1. Mn-Pt compound Mn3Pt (P63/mmc): r2SCAN meta-GGA Fermi-level density of states 0.48 per eV per atom
2. BaZnSi (P63/mmc): r2SCAN meta-GGA Fermi-level density of states 0.23 per eV per atom
3. Nb-Ni-Pt compound Nb2Ni3Pt4 (C2/m): r2SCAN meta-GGA Fermi-level density of states 0.61 per eV per atom
4. Li-Mg-Ag compound LiMg3Ag (Cmcm): r2SCAN meta-GGA Fermi-level density of states 0.30 per eV per atom
5. chromium manganese phosphide CrMn6P4 (P-6m2): r2SCAN meta-GGA Fermi-level density of states 0.34 per eV per atom
6. Sc-Co-Ag compound Sc12Co6Ag (Im-3): r2SCAN meta-GGA Fermi-level density of states 0.72 per eV per atom
7. Ca-Rh-Zn compound CaRhZn (Pnma): r2SCAN meta-GGA Fermi-level density of states 0.41 per eV per atom
8. Ti-Rh-Sn compound Ti2Rh3Sn2 (R3m): r2SCAN meta-GGA Fermi-level density of states 0.76 per eV per atom
9. La6Bi3TeSe2 (C2/m): r2SCAN+rVV10 Fermi-level density of states 0.44 per eV per atom
10. iron gallium arsenide Fe3GaAs (P-6m2): r2SCAN meta-GGA Fermi-level density of states 0.50 per eV per atom
11. BaPd2O4 (I41/a): r2SCAN meta-GGA Fermi-level density of states 0.46 per eV per atom
12. Hf-Co-Bi compound Hf7Co2Bi2 (Imm2): r2SCAN meta-GGA Fermi-level density of states 0.74 per eV per atom
13. Sr5Pt2Sn (I4/mcm): r2SCAN meta-GGA Fermi-level density of states 0.53 per eV per atom
14. magnesium rhodium aluminum silicide Mg3RhAl3Si2 (P-62m): r2SCAN meta-GGA Fermi-level density of states 0.42 per eV per atom
15. Mg2Pd3Ag (P4/mmm): r2SCAN meta-GGA Fermi-level density of states 0.24 per eV per atom
16. Mg-Ti-Ir-Pt compound MgTiIrPt (I-4m2): r2SCAN meta-GGA Fermi-level density of states 0.27 per eV per atom